| Formula | Case | Method | Remark | Result |
|---|---|---|---|---|
| SiO2 on Si0.75Ge0.25(001) strained to Si | Si dangling bond (backed by two Si and one Ge, a model of the Pb1 centre) with added S near the interface, 1.0 Å into the Si0.75Ge0.25 from interface 1 | DFT (r2SCAN) | one site in one model; one charge is only metastable; a lower structure may be missing; the passivant also bonds to other atoms; its rebonding leaves an atom further out short of a bond; its depth differs with its charge; the same calculation in HSE06 missed its lab check | trap energy ET − EV for the +1/0 transition, with respect to the Si0.75Ge0.25 valence band -0.18 eV |
| Pt on Si's site near the interface of pseudomorphic Si0.75Ge0.25 on Si(001) | 2.1 Å into the Si0.75Ge0.25 from interface 1, at a site bonded to 4 Si | DFT (r2SCAN) | one site in one model | trap energy ET − EV for the 0/-1 transition, with respect to the Si0.75Ge0.25 valence band 0.46 eV |